Formula, Space group, Case, expt., Method, Result
InAlPSb, No. 156, (10-10) plane strained biaxially by -0.8%, -, PBE, atomic volume 28 Å3/atom
Mg2CeLa intermetallic, No. 225, (001) plane strained biaxially by -0.5%, -, PET-OMat-S (machine-learned potential), elastic strain energy 0.120 meV/atom; ⟨σ_∥⟩ (tension positive) -0.126 GPa
Co5Ag2Cu, P3m1, -, -, LDA, atomic volume 12 Å3/atom
KNaInHg intermetallic, No. 129, -, -, r²SCAN, electronic density of states near the Fermi level (within about 0.2 eV) 0.531 states/eV per atom
Ta2Cu intermetallic, No. 123, -, -, PBE, electronic density of states near the Fermi level (within about 0.2 eV) 0.634 states/eV per atom; average band velocity magnitude at E_F 4.451 10⁵ m/s; G_VRH 48.00 GPa; Young's modulus (Voigt–Reuss–Hill average) 131.1 GPa; C11 231.6 GPa; C12 133.1 GPa
Mg2GeSiO6, No. 146, -, -, PBEsol, atomic volume 9 Å3/atom
chalcopyrite copper aluminum sulfide, -, -, "density = 3.47 g/cm³ (chalcopyrite), a = 5.323, c = 10.44 Å (chalcopyrite, 298 K)", PBEsol, mass density 3.551 g/cc; mean nearest-neighbour distance 2.270 Å; a-axis lattice constant 5.258 Å; lattice parameter c 10.46 Å; mean bond length between the Al site and its 4 nearest neighbours 2.266 Å
violarite (FeNi2S4), Fd-3m, +0.75% biaxial strain in the (111) plane, "unstrained FeNi2S4 (violarite, spinel type, Fd-3m): density = 4.725 g/cm³ (298 K, X-ray diffraction); unstrained FeNi2S4 (D7_2, Fd-3m): a = 9.45 Å", PBEsol, a-axis lattice constant 9.265 Å; mass density 5.036 g/cc; mean nearest-neighbour distance 2.140 Å; shortest Fe–neighbor distance in the first coordination shell 2.087 Å; longest center-to-vertex distance in the Fe coordination polyhedron 2.089 Å; lattice strain perpendicular to the (111) planes -0.817 %
MgZnSn2O6 (magnesium zinc tin oxide), No. 146, (0001) plane strained biaxially by +1.2%, -, PBEsol, a-axis lattice constant 5.357 Å; lattice parameter c 13.96 Å; mass density 6.075 g/cc; mean nearest-neighbour distance 2.050 Å; shortest Mg–neighbor distance in the first coordination shell 2.070 Å; longest center-to-vertex distance in the Mg coordination polyhedron 2.200 Å
Zn5S3Se2, R3m, -, -, LDA, formation energy per atom -0.7 eV/atom
L10 MnPd, P4/mmm, -, "MnPd (CuAuI type, P4/mmm): ordered moment = 4.4 μB (for Mn, 298 K, neutron diffraction)", PBEsol, electronic density of states near the Fermi level (within about 0.4 eV) 0.492 states/eV per atom; maximum site-projected spin moment 3.673 μ_B
rock-salt gallium(III) arsenide, -, -, GaAs (phase not stated): bulk modulus = 76.9 GPa (77 K), LDA, bulk modulus 87 GPa